DFT results

## Al (Fm3̄m), cleavage along a (111) plane doped with V at Al sites, Γ_V = 3.63 nm⁻² (1 per 4 primitive 2D cells), cell charge q = 0, cleavage between atomic planes spaced by 2.30 Å, pre-cleavage state with V in the host
r2SCAN meta-GGA results
remark: estimated from the stress that remains
dilation normal to the plane of the sheet: 0.00 Å